Simulation summary

According to r²SCAN, W2O3(PO4)2 (space group Pnma) (at 300 K) has a lattice thermal conductivity of 3.0 W/(m K), an isotopically pure lattice thermal conductivity of 3.1 W/(m K), a lattice thermal conductivity in 100 nm grains of 2.4 W/(m K), a lattice thermal diffusivity of 1.5 mm²/s, an isochoric heat capacity of 2.05 MJ/(m³ K) and a heat capacity weighted anharmonic linewidth percent of frequency of 1.8.
According to r²SCAN, Hf2Ag3F14 (space group P-1) has a rms displacement at 298 K (Ag, a) of 0.121 Å, a rms displacement at 298 K (Ag, b) of 0.106 Å, a rms displacement at 298 K (Ag, c) of 0.112 Å, a rms displacement at 298 K (Hf, a) of 0.110 Å, a rms displacement at 298 K (Hf, b) of 0.097 Å and a rms displacement at 298 K (Hf, c) of 0.089 Å.